{"formula": "Cu4I2BrCl", "sg": "I-42m", "xc": "r²SCAN shifted to the HSE06 gap", "calculated absorption onset energy minus bandgap [eV]": 0.03, "direct absorption edge (α = 10 μm⁻¹) [eV]": 4.12, "optical absorption coefficient for vertical transitions at a wavelength of 589 nm [per μm]": 0.00, "photovoltaic efficiency limit of a 0.5 μm film from direct optical transitions [%]": 14.7}
{"formula": "LaIrPd", "sg": "Imma", "xc": "r2SCAN meta-GGA", "Pd 4d orbital occupancy per atom": 9.2, "DOS-weighted average of E − EF over occupied Pd 4d states [eV]": -3.46}
{"formula": "CrMn2Ru", "sg": "Fm-3m", "xc": "r2SCAN meta-GGA", "Cr 3d orbital occupancy per atom": 4.9, "DOS-weighted average of E − EF over occupied Cr 3d states [eV]": -2.50, "Mn 3d orbital occupancy per atom": 5.6, "DOS-weighted average of E − EF over occupied Mn 3d states [eV]": -2.74, "Ru 4d orbital occupancy per atom": 7.6, "DOS-weighted average of E − EF over occupied Ru 4d states [eV]": -2.28}
{"formula": "ScIr3B4", "sg": "P63/m", "xc": "r2SCAN meta-GGA", "wavelength of the dip in R(λ) [nm]": 430, "reflectance at the dip minimum [%]": 46}
{"formula": "Hf2TiZn5", "sg": "I4/mmm", "xc": "r2SCAN meta-GGA", "interband part of Im ε(ω) at a photon energy of 0.5 eV": 58, "interband part of Im ε(ω) at a photon energy of 0.75 eV": 45, "interband part of Im ε(ω) at a photon energy of 1 eV": 34, "interband part of Im ε(ω) at a photon energy of 1.25 eV": 28, "interband part of Im ε(ω) at a photon energy of 1.5 eV": 24, "interband part of Im ε(ω) at a photon energy of 2 eV": 22}
{"formula": "ZrVMo14", "sg": "Cmmm", "xc": "r2SCAN meta-GGA", "L* (CIELAB colour)": 82, "a* (CIELAB colour)": 0.00, "CIELAB b*": 2, "chroma in the CIE L*a*b* colour space": 2}
{"formula": "C12H10O2", "sg": "P21/c", "xc": "r²SCAN+rVV10", "effective mass of electrons at an angle of 18° to the normal of the (100) plane [m_0]": 1.1, "electron effective mass along [010] [m_0]": 4.1, "electron effective mass at 18° from the c axis [m_0]": 25}
{"formula": "La2AgTe4", "sg": "P21/m", "xc": "r²SCAN+rVV10", "heat of formation [eV atom⁻¹]": -1.34}